Simulation summary

r2SCAN+U gives LiVO$_2$(SO$_4$) (space group No. 33) a density of 2.79 g/cm³ and an energy above competing phases of 77 meV/atom.
r2SCAN+rVV10 predicts that Mn$_2$AgAsSe (space group No. 8) has a formation energy of -0.41 eV per atom.
r2SCAN predicts that ReMn$_6$Ge (space group No. 225) has a formation energy of 0.01 eV per atom.
r2SCAN predicts that SrCaMo$_2$O$_6$ (space group No. 26) has a density of 5.63 g/cm³, an energy above competing phases of 39 meV/atom, a cohesive energy of 5.83 eV/atom and a states at Fermi level of 0.32 per eV per atom.
rev-vdW-DF2 predicts that AsH$_3$ (space group No. 146) has a density of 1.92 g/cm³ and an energy above competing phases of 131 meV/atom. Experiment gives AsH3 (phase not stated) a density of 1.96 g/cm³ (103 K).
r2SCAN gives Hf2Ti2SbAs (space group P4mm) a calculated band gap of 0.00 eV.
r2SCAN+U predicts that Cs$_7$Mn$_2$F$_{11}$ (space group No. 65) has a lead of parallel spins over the best other order of -16 meV per magnetic atom.
r2SCAN gives Ba$_2$AlTaO$_6$ (space group No. 225) a formation energy of -3.30 eV per atom.
r2SCAN+U+rVV10 gives MgCoWCl$_7$ (space group No. 13) a volume of 26.3 Å³ per atom.
r2SCAN predicts that CoFe2Se4 (space group P2/c) has a density of 4.84 g/cm³, a cohesive energy of 3.78 eV/atom and a states at Fermi level of 0.152 per eV per atom.
HSE06 predicts that RaBaHf2O6 (space group Fm-3m) has a volume of 14.8 Å³ per atom.
PBE gives Ag3AsS4 (space group Pmn21) a density of 4.71 g/cm³, an energy above competing phases of 7 meV/atom and a cohesive energy of 2.94 eV/atom.